Q: What does r²SCAN+rVV10 give for AgBi2SbS6 (space group R3)?
A: The ideal polarisation reversal field (upper limit) is 44.7 MV/cm.